First-principles data

formula & symmetry & theory & result \\
\hline
Bi2SeS & R3m & LDA & frequency of the lowest Γ-point optical mode (negative values denote imaginary frequencies) 32.06 cm^-1 \\
RhLaP & I4₁md & BEEF-vdW & cell volume per atom 20.8 A^3/atom \\